First-principles data

The etch step I2(g) → I (on its neighbour I) + I (on the site's own Ge), with the surface's Ge-I parted (the first reaction of I2 near the Ge-Ge back bond of (*Ge)GeI3; once the site has reacted with 2 HI) on Ge(111), with one H on each top Ge atom (1.25 nm² cell) was studied in RPBE//r²SCAN+rVV10 (remark: r2SCAN+rVV10 missed its lab check on barriers; another bond may react more easily), where its activation barrier (from the adsorbed state) equals 0.43 eV, its transition-state energy (relative to the separated reactants) equals 0.44 eV and its reverse barrier equals 0.45 eV.
Within rev-vdW-DF2//r²SCAN+rVV10, the reaction Al-O-H* + SiH(NMe2)3 → Al-O-SiH(NMe2)2* + HNMe2 (next cycle's ligand exchange; following O-H* + AlMe3 → O-AlMe2* + CH4 and then O-AlMe2* + H2O → O-AlMe(OH)* + CH4 and then O-AlMe(OH)* + H2O → O-Al(OH)2* + CH4; the grafted Al is bonded to one O and one OH of the surface) on α-cristobalite SiO₂(101) surface with 4.9 single silanol groups/nm² (1.63 nm² supercell) (remark: r2SCAN+rVV10 missed its lab check on barriers; the saddle covers only part of the step; the starting surface has a lower form) is found to have an activation barrier (from the adsorbed state) of 0.83 eV, a transition-state energy (relative to the separated reactants) of -0.23 eV, a reverse barrier (from the adsorbed products) of 1.00 eV and an overall barrier (largest rise from any state to a later one, desorption included) of 0.83 eV.
The reaction N-H* + Co(iPr-amd)2 → N-Co(iPr-amd)* + HiPr-amd (first ligand exchange; iPr-amd = N,N'-diisopropylacetamidinato) on β-Si₃N₄ (0001) surface with NH₂ and NH densities of 6.0 and 6.0 nm⁻², respectively (1.50 nm² surface cell) was studied in rev-vdW-DF2//r²SCAN+rVV10 (remark: r2SCAN+rVV10 missed its lab check on barriers; a higher saddle may lie on the way), where its activation barrier (from the adsorbed state) equals 0.74 eV, its reverse barrier (from the adsorbed products) equals 0.14 eV and its overall barrier (largest rise from any state to a later one, desorption included) equals 1.43 eV.
The reaction Al(CH3)2* → AlCH3* + CH3* (decomposition of an adsorbed fragment; the group's CH3 moves to a surface Ga atom that is bonded to its site, and its Al atom bonds to a surface As atom that is two bonds from its site) at two bonded surface atoms (Ga-CH3 and As-Al(CH3)2) on otherwise clean GaAs(110) surface (1.35 nm² surface cell) was studied in rev-vdW-DF2//r²SCAN+rVV10 (remark: r2SCAN+rVV10 missed its lab check on barriers; the surface rearranged as it relaxed), where its activation barrier (from the start of the path) equals 0.54 eV and its reverse barrier equals 0.18 eV.
Within rev-vdW-DF2//r²SCAN+rVV10, the etch step *Ga + *NH2 + HCl(g) → *Ga-Cl + NH3(g) (HCl turning NH2 into NH3) on GaN(0001), with NH2 on three in four of the top Ga atoms and NH3 on the rest (1.05 nm² cell) (remark: not checked against measurements; a higher saddle may lie on the way; the polar slab has an unscreened field; the saddle covers only a later part of the step; the saddle may be that of another motion) is found to have an activation barrier (from the start of the path) of 1.09 eV and a transition-state energy (relative to the separated reactants) of 0.30 eV.
Within HSE06-D3(BJ)//r²SCAN+rVV10, the reaction AsH2C(CH3)3(g) → AsHC(CH3)3* + H* (dissociative adsorption; AsHC(CH3)3 goes to the In atom and H to the As atom) at two bonded surface atoms (bare In and bare As) on bare InAs(110) surface (1.57 nm² surface cell) (remark: r2SCAN+rVV10 missed its lab check on barriers) is found to have an activation barrier (from the adsorbed state) of 1.31 eV, a transition-state energy (relative to the separated reactants) of 0.14 eV and a reverse barrier of 1.16 eV.
Within r²SCAN+rVV10, the etch step XeF2(g) → F (on 1 Si) + XeF (on 1 Si) (XeF2 breaking its Xe-F bond) on clean Si(111)-(2×2) adatom–rest-atom surface (1.54 nm² surface cell) (remark: not checked against measurements; no saddle was found) is found to have an activation barrier (from the start of the path) of 0.00 eV.
The reaction Ge-O + NH3 → Ge-NH2 + H-O of one molecule with one Ge-O bond in GeO₂ in non-crystalline form (at one typical 1.76 Å bond, attacked Ge bonded to O at 1.74, 1.75, 1.76 and 1.77 Å, leaving O bonded to 2 Ge at 126° to the bond) was studied in r²SCAN+rVV10 (remark: barely checked against measurements; a learned potential made the glass; other bonds change too; probably about 0.2 eV too low, to judge by coupled cluster on molecules; the highest of 2 saddles; includes the molecule's move from another atom, where it may react more easily; the attacked bond doesn't fully break; a higher saddle may lie on the way), where its activation barrier (from the molecule's lowest state beside the bond) equals 1.78 eV.
Within HSE06-D3(BJ)//r²SCAN+rVV10, the reaction Ga(CH3)3(g) → Ga(CH3)2* + CH3* (dissociative adsorption; Ga(CH3)2 goes to the Sb atom and CH3 to the Ga atom) at two bonded surface atoms (bare Ga and bare Sb) on bare GaSb(110) surface (1.58 nm² surface cell) (remark: r2SCAN+rVV10 missed its lab check on barriers) is found to have an activation barrier (from the adsorbed state) of 0.24 eV, a transition-state energy (relative to the separated reactants) of -0.82 eV, a reverse barrier of 0.68 eV and an overall barrier (largest rise from any state to a later one) of 0.24 eV.
The reaction O-SiCl3* + H2O → O-SiCl2(OH)* + HCl (co-reactant's ligand exchange; following O-H* + SiCl4 → O-SiCl3* + HCl; the grafted Si is bonded to one O of the surface) on non-crystalline InGaZnO₄ with 6.9 surface OH per nm² (1.16 nm² surface cell) was studied in rev-vdW-DF2//r²SCAN+rVV10 (remark: r2SCAN+rVV10 missed its lab check on barriers; a lower path may exist; one patch of a glass that a learned potential made), where its activation barrier (from the adsorbed state) equals 1.21 eV, its transition-state energy (relative to the separated reactants) equals 0.46 eV and its reverse barrier (from the adsorbed products) equals 0.97 eV.
The reaction CH3(g) + H* → CH4(g) (abstraction by a radical) at a surface Ge atom next to Si on Si(001)-2×1 with H termination (2.36 nm² supercell) was studied in HSE06-D3(BJ)//r²SCAN+rVV10 (remark: r2SCAN+rVV10 missed its lab check on barriers), where its activation barrier (from the adsorbed state) equals 0.05 eV, its transition-state energy (relative to the separated reactants) equals -0.11 eV, its reverse barrier (from the adsorbed products) equals 1.62 eV and its overall barrier (largest rise from any state to a later one, desorption included) equals 0.17 eV.
The reaction O-H* + SiMe2(NMe2)2 → O-SiMe2(NMe2)* + HNMe2 (first ligand exchange) on hydroxylated (-111) surface of monoclinic HfO₂, bearing 2.3 terminal and 2.3 bridging OH groups per square nanometre (1.31 nm² surface cell) was studied in RPBE//r²SCAN+rVV10 (remark: r2SCAN+rVV10 missed its lab check on barriers; a higher saddle may lie on the way; a lower path may exist; the barrier may be largely the molecule's release from another site), where its activation barrier (largest rise from a minimum to a saddle) equals 0.53 eV.
The ligand transfer F* + Hhfac → hfac* + HF, which hands hfac to a top Ga atom (originally bonded to 5 F) on GaF₃(01-12) at its fivefold site (2.01 nm² surface cell) was studied in HSE06-D3(BJ)//r²SCAN+rVV10 (remark: r2SCAN+rVV10 missed its lab check on barriers; a lower path may exist), where its activation barrier (from the adsorbed state) equals 1.66 eV, its transition-state energy (relative to the separated reactants) equals 0.29 eV and its reverse barrier (from the adsorbed products) equals 1.14 eV.
The reaction WF6 → WF5* + F* (dissociative adsorption) on MgO(100) surface without adsorbates (1.41 nm² surface cell) was studied in RPBE//r²SCAN+rVV10 (remark: r2SCAN+rVV10 missed its lab check on barriers), where its activation barrier (from the adsorbed state) equals 0.82 eV, its transition-state energy (relative to the separated reactants) equals 0.19 eV and its reverse barrier equals 1.97 eV.
Within HSE06-D3(BJ)//r²SCAN+rVV10, the ligand transfer F* + SiHCl(CH3)2 → Cl* + SiHF(CH3)2, which hands Cl to a top In atom (originally bonded to 3 O and 3 F) on fluorinated (111) surface of cubic bixbyite In₂O₃, 3.4 F atoms/nm² (1.78 nm² surface cell) (remark: r2SCAN+rVV10 missed its lab check on barriers; the reagent may bind far more strongly at the surface's O) is found to have an activation barrier (from the adsorbed state) of 0.78 eV and an overall barrier (largest rise from any state to a later one, desorption included) of 0.78 eV.
The reaction NH3 → NH2* + H* (dissociative adsorption) on bare Cu(110) (1.08 nm² cell) was studied in r²SCAN+rVV10 (remark: this method missed its lab check on barriers), where its activation barrier (from the adsorbed state) equals 1.42 eV, its transition-state energy (relative to the separated reactants) equals 0.40 eV and its reverse barrier equals 1.16 eV.